Calculated properties

Crystal & Space group & System & Method & Remark & Formation energy [eV] \\
\hline
MgHg3Te4 & Pmn21 & neutral Te-on-Hg antisite (site 2 of 2), 32-atom cell, from the pure elements & optB88-vdW & doubtful: it includes the strain energy of another functional's geometry & 1.6 \\
Hf$_{4}$Ti$_{2}$CN$_{5}$ & P3m1, No. 156 & neutral N vacancy (site 1 of 5), 48-atom simulation cell, with respect to the elemental phases & mBEEF & doubtful: it includes the strain energy of another functional's geometry & 3.0 \\
GaAl$_{2}$As$_{2}$Sb & P1, No. 1 & neutral Al vacancy (site 3 of 4), 48-atom simulation cell, with respect to the elemental phases & LDA & doubtful: it includes the strain energy of another functional's geometry & 3.3 \\
CoNi$_{4}$Si$_{10}$ & C2/m, No. 12 & neutral Ni vacancy (site 2 of 2), 45-atom simulation cell, with respect to the elemental phases & HSE & doubtful: it includes the strain energy of another functional's geometry & 2.8 \\
Cd$_{3}$ZnS$_{2}$Se$_{2}$ & Amm2, No. 38 & neutral Cd vacancy (next to 4 S and 2 Se), 32-atom simulation cell, with respect to the elemental phases & LDA & doubtful: it includes the strain energy of another functional's geometry & 2.7 \\
La$_{2}$Rh$_{2}$Au & P4/mbm, No. 127 & neutral La antisite on the Au site, 30-atom simulation cell, with respect to the elemental phases & PET-OMAD-S (machine-learned potential) & - & -0.2 \\
BaCuZn$_{2}$ & R$\bar{3}$m, No. 166 & neutral interstitial C, 32-atom simulation cell, with respect to the elemental phases & GGA-PBEsol & - & 2.0 \\
Y$_{2}$IrNi$_{3}$As$_{4}$ & P$\bar{4}$m2, No. 115 & neutral Ir self-interstitial, 30-atom simulation cell, with respect to the elemental phases & r²SCAN & doubtful: a label or description may not fit the structure that was computed & 2.1 \\